Calculated properties

formula	symmetry	case	theory	remark	result
ordered In₀.₂₅Al₀.₇₅P	P4̄3m	point defect Rh(Al), an ordered alloy	r2SCAN meta-GGA	the spin is unsure	unpaired-spin count for q = +2 0.0; unpaired-spin count for q = +1 1; Rh local moment for q = +1 (PAW sphere) 0.42 Bohr magnetons
Al7BN8	Cm	interstitial W, an ordered alloy	r2SCAN meta-GGA	the spin is unsure; a lower state may be missing	unpaired-spin count for q = +6 0.0; unpaired-spin count for q = +5 1; unpaired-spin count for q = +4 0.0; unpaired-spin count for q = +2 2; unpaired-spin count for q = +1 1; unpaired-spin count for q = 0 0.0